Within optPBE-vdW, neutral helium in an interstitial position in Fr₂Se₃ (space group Cc) (30-atom simulation cell) is found to have a computed largest E_g near the Fermi energy of 0.829 eV and a computed energy of the lowest unoccupied state relative to the highest occupied state of 0.829 eV.

Within DD-RSH-CAM, the neutral selenium vacancy (site 2 of 5) in Zn₃Cd₃SSe₅ (space group P3m1) (36-atom simulation cell) (remark: doubtful) is found to have a computed largest E_g near the Fermi energy of 1.861 eV.